r²SCAN predicts that the (0001) Nb2Cr2C3 surface (R-3m, #166) has a work function of 4.10 eV. r2SCAN+U+rVV10 gives Y2CoSnO6 (P21/m, #11) a magnetic moment of 0.00 μB/atom. HSE predicts that Sc2SbNSe3 (P-3m1) has a calculated direct gap Eg^dir of 1.27 eV. spin-polarised G₀W₀@HSE06 gives MgNi2O4 (I41/amd, #141) an energy of the lowest unoccupied d state relative to the CBM (G0W0 on HSE06) of 0.00 eV.